Calculated properties

gaseous Hf(NMe2)2(OEt), name: bis(dimethylamido)(ethoxo)hafnium
functional: binary-encounter-Bethe (BEB) theory on G0W0 levels//ωB97X-D3(BJ)
remark: not checked against measurements
maximum total ionisation cross section by electron impact: 31.1 Å²
incident electron energy at maximum ionization cross section: 72 eV

Zr2Al2O7 in the amorphous state, one Ar atom, guest stationary in the most stable position of one cell, its centre 2.5 Å from the nearest atom of the empty glass, nearest guest–host pair Ar–O at 2.64 Å
functional: r2SCAN+rVV10
remark: a learned potential made the glass
maximum guest harmonic frequency in the frozen-host approximation: 230 cm-1
2nd highest harmonic normal-mode frequency of the gas species with the glass network fixed: 190 cm-1
3rd highest guest harmonic frequency in the frozen-host approximation: 170 cm-1

reconstructed, unterminated β-Ga2O3(010) slab, recoil ejection of Ga from the surface, initial kinetic energy 15.52 eV on the Ga atom 0.29 Å beneath the highest atom (Ga-O bonds to the surface: 4), velocity 25° from the outward normal at a random open azimuth, 1.37 nm² cell, 0 K, one trajectory
functional: r2SCAN molecular dynamics
elevation of Ga relative to its starting height at an elapsed time of 9.76 fs: 0.57 Å
elevation of Ga relative to its starting height at an elapsed time of 19.12 fs: 1.05 Å
elevation of Ga relative to its starting height at an elapsed time of 29.64 fs: 1.54 Å
elevation of Ga relative to its starting height at an elapsed time of 41.08 fs: 2.01 Å
elevation of Ga relative to its starting height at an elapsed time of 55.33 fs: 2.57 Å
elevation of Ga relative to its starting height at an elapsed time of 68.4 fs: 3.04 Å

zinc-blende ZnS (F-43m, No. 216), Na–Al defect pair (Na_Zn–Al_Zn), charge 0, atom: Al with 4 S at 2.22 to 2.29 Å, part of the defect
functional: r²SCAN
ground-state q_Bader(Al): 2.28 e

bare hexagonal La2O3(0001), ordered monolayer of the thiol C4H10S (R-SH → RS* + H*, R = butyl, H* on a surface anion), 3.74 molecules per nm², 2 per cell
functional: rev-vdW-DF2
remark: not checked against measurements; includes a rearrangement of the surface
per-molecule reaction energy ΔE_r (from the uncoated surface and gaseous reactant, ΔE_r < 0 favorable): -1.63 eV
monolayer formation energy per unit area from the uncoated surface and the gas (negative if favourable): -6.1 eV/nm²

vapor-phase ligand metathesis of Co(CH2CHCH2)(CO)3 with AlH(CH3)2 giving CoH(CO)3 and Al(CH2CHCH2)(CH3)2
functional: ωB97X-D3(BJ)
d(Co–H) of the new bond in the first product: 1.50 Å
Mayer bond order (MBO) of the newly formed Co–H bond in the first product: 0.70
Hirshfeld charge of Co in the first product: -0.07 e
length of the newly formed Al–C bond in the second product: 2.00 Å
MBO(Al–C) for the new bond in the second product: 1.48
Al Hirshfeld charge (product 2): 0.49 e

amorphous InGaZnO_x (In/Ga/Zn molar ratio 1/4/1), metal with a share of the trapped electrons at interstitial H (charge -1; with two electrons trapped on metals)
functional: r2SCAN ΔSCF
remark: not checked against measurements; a learned potential made the glass; some sites may ionize in a larger cell; some sites include a lasting rearrangement of the glass; most sites are probably less stable than at charge +1
1-sigma scatter of the Zn 2p core-electron binding energy shift (ΔCEBE) across 6 sites where the atom concerned is zinc: 0.20 eV

gaseous InCl2(NiPr2), name: dichloro(diisopropylamido)indium
functional: binary-encounter-Bethe (BEB) theory on G0W0 levels//ωB97X-D3(BJ)
remark: this method missed its lab check
maximum total ionisation cross section by electron impact: 30.5 Å²

one Pd atom on free-standing monolayer 1H-MoS2 with one S vacancy in the top face, under 6% biaxial tensile strain, adsorbed from above, 80-atom sheet supercell
functional: HSE06+rVV10 on r2SCAN+rVV10 geometries
HOMO energy referenced to vacuum at the atom-bearing face: -5.97 eV
lowest unoccupied molecular orbital (LUMO) energy with respect to the vacuum on the atom's side of the sheet: -5.13 eV

bare In0.5Ga0.5As(110), surface As atom (bonded to Ga and 2 In, and to Si of the adsorbate; 0.5 Å below the adsorbate-free surface's top heavy atom) beside reacted Si2Cl6 (split into Cl5Si2 (on As) and Cl (on Ga)), coverage 0.69 per nm²
functional: PBEsol ΔSCF on r2SCAN+rVV10 geometries
remark: its lab check passed, but had no case like this; the alloy is an ordered stand-in; other products may be lower
E_B(As 3d5/2) − E_B(substrate As 3d5/2): 0.41 eV

TiTaN2 (I41/amd), Bi on N's site, an ordered alloy
functional: RPBE on r2SCAN geometries
remark: not checked against measurements
dissolution energy of Bi with bulk Bi and N2 as reference states: 11.10 eV

SiO2 on strained Si0.75Ge0.25(110) lattice-matched in plane to Si, Si atom (bonded to 4 Si at 2.35 to 2.42 Å; 1.3 Å from the defect's centre; 0.5 Å into the Si0.75Ge0.25 from the interface) at an O vacancy (charge 0; 0.6 Å into the amorphous SiO2 from the interface) in a stack
functional: PBEsol ΔSCF on HSE06 geometries
remark: atoms' shifts narrowly missed their lab check; one small model of the interface; the frozen core made Si's shifts 12% too large in test molecules
Si 2p core-level shift (CLS) referenced to the same atom in the defect-free cell: -0.57 eV
initial-state part of the defect-induced Si 2p BE shift (same atom, with vs. without the defect): -0.34 eV
final-state component of the Si 2p CLS vs. the same atom in the defect-free cell: -0.23 eV

Re diffusion along the Σ3 (111)[1-10] symmetric tilt grain boundary in bcc Mo
functional: RPBE
remark: the same calculation in r2SCAN missed its lab check
vacancy-mediated migration barrier of substitutional Re on Mo sites along [1-10], as an Re–vacancy pair: 1.35 eV
vacancy-mediated migration barrier of substitutional Re on Mo sites along [11-2], as an Re–vacancy pair: 1.81 eV
migration energy of the Re interstitial or interstitialcy along [1-10]: 1.31 eV
migration energy of the Re interstitial or interstitialcy along [11-2]: 1.31 eV

short-circuited W(110)/Hf0.5Zr0.5O2(001)/W(110) capacitor with a polar Pca2_1 film, 8 cation planes thick, ordered alloy, bcc W strained to fit the film, abrupt single-domain model, polarization counted from cubic fluorite, with Mo in place of all the outermost cations and 1 O added for each outermost cation at its top interface
functional: LDA on r2SCAN+rVV10 geometries
remark: not checked against measurements; sensitive to spin; such voltages were far off in lab checks, mostly with the wrong sign
built-in bias V_bi (TE minus BE electron barrier, D = 0): 0.36 V

ruthenium aluminide (Pm-3m, No. 221), Br interstitial (Br_i), HBr/H2 atmosphere at 1 bar per gas, in the absence of compound formation
functional: PBEsol on rescaled r2SCAN geometries
remark: not checked against measurements; the small cell strains the interstitial, raising its energy
log10 of the bromine solubility (atoms per host atom) at 100 °C: -101.9
log10 of the bromine solubility (atoms per host atom) at 400 °C: -58.9
log10 of the bromine solubility (atoms per host atom) at 800 °C: -38.9

V_O + N near the interface of a-HfO2 on a-SiO2, in the amorphous HfO2, 2.7 Å away from interface 1
functional: HSE
remark: one site in one model; this method missed its lab check
A_iso(14N) of the atom with the highest spin population, q = 0: 20.1 MHz